Calculated properties

[r2SCAN+D3(BJ)] Zr₄ZnInC₂(11-20) surface (P-6m2), 5.0 Å slab: D(E) averaged from about 0.2 eV below to about 0.2 eV above EF = 0.792 states/eV per atom